According to PET-OMat-S (machine-learned potential), Fe6Co6PtNi (P4mm) (-0.5% isotropic strain within the (100) plane) has a total energy per atom referenced to zero strain of 0.254 meV per atom and an average of the two in-plane principal stresses (tension taken as positive) of -0.671 GPa.
At the SevenNet-0 (machine-learned potential) level, TaGe2 (P6222) (+0.5% uniaxial strain along [0001]) shows a total energy per atom referenced to zero strain of 0.259 meV per atom and a uniaxial stress (tension positive) of 1.048 GPa.
According to PBEsol, CdSeO3 (Pnma) (+1.6% isotropic strain within the (010) plane) has a total energy per atom referenced to zero strain of 2.323 meV per atom and an average of the two in-plane principal stresses (tension taken as positive) of 1.847 GPa.
At the PBEsol level, In2AlGaAsSb3 (Amm2) (shear strain of +3.6% between the [001] and [010] directions) shows a total energy per atom referenced to zero strain of 3.879 meV per atom and a stress in shear of 1.139 GPa.
According to SevenNet-l3i5 (machine-learned potential), YSc2AlN4 (Cm) (+2% biaxial strain in the (001) plane, other dimensions held) has a total energy per atom referenced to zero strain of 12.65 meV per atom and an average of the two in-plane principal stresses (tension taken as positive) of 8.201 GPa.
At the PET-OMat-S (machine-learned potential) level, WTi3C4 (R-3m) (+2% isotropic strain within the (0001) plane) shows a total energy per atom referenced to zero strain of 13.96 meV per atom and an average of the two in-plane principal stresses (tension taken as positive) of 10.71 GPa.
According to MACE-MPA-0 (machine-learned potential), MgCd2Zn2O5 (C2/m) (-0.75% uniaxial deformation along [100]) has a total energy per atom referenced to zero strain of 0.293 meV per atom and a uniaxial stress (tension positive) of -1.084 GPa.
According to PBEsol, MgZn3S4 (P3m1) (+3% equibiaxial strain in (0001), other strain components zero) has a total energy per atom referenced to zero strain of 16.98 meV per atom and an average of the two in-plane principal stresses (tension taken as positive) of 4.433 GPa.
According to CHGNet 0.3.0 (machine-learned potential), AlB2-type ErSi2 (-2% isotropic strain within the (0001) plane) has a total energy per atom referenced to zero strain of 7.140 meV per atom and an average of the two in-plane principal stresses (tension taken as positive) of -3.020 GPa.
At the WC level, NiCu (I41/amd) (+2.25% isotropic strain within the (001) plane) (remark: doubtful: it includes the strain energy of another functional's geometry) shows a total energy per atom referenced to zero strain of 10.25 meV per atom.
At the rev-vdW-DF2 level, moschelite (HgI) (I4/mmm) (-0.75% uniaxial deformation along [100]) shows a total energy per atom referenced to zero strain of 0.017 meV per atom and a uniaxial stress (tension positive) of -0.061 GPa.
According to rev-vdW-DF2, Pd2Se3S (P21) (-1% uniaxial strain along [010]) has a total energy per atom referenced to zero strain of 0.814 meV per atom and a uniaxial stress (tension positive) of -1.398 GPa.